Calculated properties

Calculations on Ga₂GeO₅ (space group #14) with HSE06 hybrid DFT yield a calculated Eg (direct) of 4.52 eV and a calculated band gap including spin-orbit coupling of 4.52 eV.

Calculations on InAl2P3 (space group Cc) with HSE06 hybrid DFT yield a calculated Eg (direct) of 2.51 eV, a calculated band gap including spin-orbit coupling of 2.29 eV, a density of 3.29 g/cm3 and a decomposition energy ΔEd (compound minus competing phases) of 5 meV/atom.

Calculations on Sr₂ZnAsN (space group #11) with r2SCAN meta-GGA yield a calculated Eg (direct) of 1.26 eV.

Calculations on Pm₂SiO₄Se (space group #57) with HSE06 hybrid DFT (remark: 4f levels left out) yield a calculated Eg (direct) of 3.69 eV.